DFT results

- AlAgCl4 [No. 12], free-standing 2D crystal, number of layers: 2: PBE+D3 E_vac − E_CBM 3.16 eV
- Cd2SSe [No. 160], (11-20)-oriented surface, 4.3 Å slab: LDA E_vac − E_CBM 4.25 eV